DFT results

Task: estimate the vdW-DF result for CsRbLi2I4 [Imm2] (remark: doubtful).
Answer: hole mass (harmonic mean over directions) 0.956 m_e

Q: What does DFT-r2SCAN give for MgGa2SnAs4 [I-42m]?
A: The hole mass (harmonic mean over directions) is 0.148 m_e.

Task: estimate the DFT-PBEsol result for Ca2Al4SeS7 [Pm].
Answer: hole mass (harmonic mean over directions) 0.720 m_e, shear modulus (Hill average) 25.01 GPa, Young's modulus (Hill average) 62.90 GPa, highest zone-centre vibration of the computed cell 507.6 cm⁻¹, energy of mixing from CaAl2Se4 and CaAl2S4 in the Cccm structure 4.575 meV/atom and Poisson's ratio (Hill average) 0.257

Task: estimate the DFT-r2SCAN result for Sr4O3F2 [C2/m] (remark: doubtful).
Answer: hole mass (harmonic mean over directions) 2.252 m_e